Within PBE, hexagonal barium vanadium sulfide is found to have a net magnetic moment μ of 0.15 μB/atom.
The (11-20) surface of In3P2Sb in P3m1 (8.7 Å film) was studied in PBE, where its electron affinity (EA) equals 3.99 eV.
Within PBE+D3, rhombohedral ZnGePAs(11-20) surface in R3m (7.8 Å film) is found to have an ionization potential of 5.01 eV.
tetragonal CsKNa₂Se₂ in P-4m2 was studied in PET-OMAD-S (machine-learned potential) (remark: doubtful: the cell and its end members may not have kept one structure), where its mixing enthalpy with respect to F-43m KNaSe and F-43m CsNaSe equals 8.147 meV per atom.
Within PBEsol, Sn substituting for As (site 2 of 3) in In3GaN2As2 in P-4m2 (12.5% Sn) is found to have a D(E) averaged from about 0.4 eV below to about 0.4 eV above E_F of 0.245 states/eV per atom.
A 2D form of rhombohedral NbSSe in R3m (2 layers) was studied in LDA (remark: doubtful), where its work function φ equals 5.90 eV.
Within LDA, MoAlB MAB phase(001) surface (4.6 Å film) is found to have a D(E) averaged from about 0.2 eV below to about 0.2 eV above E_F of 0.669 states/eV per atom.
Within PBE, the Hᵢ⁰ defect in matlockite (PbFCl) in P4/nmm (24-atom cell, from the pure elements) is found to have an E_form of 2.77 eV.